Calculated properties

Task: estimate the RPBE + defect scattering theory result for a native Si interstitial in Ni2Si in No. 62 (remark: not checked against measurements; may not be converged with the cell's size; a host atom left its site as it relaxed; may depend on the cell's size).
Answer: residual resistivity in the dilute limit (averaged over directions) 30.3 μΩ cm per at.%

Q: What does transition-state theory on rev-vdW-DF2//r²SCAN+rVV10 give for the reaction Mo(CO)6 → Mo(CO)5* + CO at a full inhibitor layer of isopropanol (bound by iPrOH + OH* → C3H7O* + H2O; 3.6 per nm²), less one molecule per cell, on amorphous Al2O3 film surface with an areal OH density of 7.2/nm² (1.11 nm² cell, gas at 10 Pa) (remark: not checked against measurements; one patch of a glass that a learned potential made; the slab has a lower form; with estimated vibrations)?
A: The log10 of the rate constant of the reaction from the adsorbed state in s⁻¹ (250 °C) is -3.4.

Q: What does DD-PBE0 give for a-InGaZnO4 (cooled at 270 K/ps) with interstitial O (mean over sites, Fermi level at the conduction band minimum, against ½O2) (remark: a learned potential made the glass; not checked against measurements, and a related check on crystals missed)?
A: The formation energy (charge 0) is 0.90 eV and the formation energy (charge -2) is -2.02 eV.

Task: estimate the RPBE result for the Σ5 (310)[001] symmetric tilt grain boundary in fcc Cu (remark: not checked against measurements).
Answer: work of separation 1.96 J/m²